Li2BaBe4O6 (P4/ncc): calculated and measured properties

Band gap. Calculations give 6.90 eV with HSE and 5.84 eV with r²SCAN. In the lab it is 3.8 eV (undoped).